* Hf₅NSi₃ (P6₃/mcm), species: Al2O3 O2: r2SCAN+rVV10 energy given off on taking up solid Al2O3 0 eV per formula unit of Al₂O₃, Al₂O₃ uptake by weight in the first reaction step 0.0 %, energy released on O₂ uptake 10.65 eV per molecule, O₂ uptake by weight in the first reaction step 3.2 %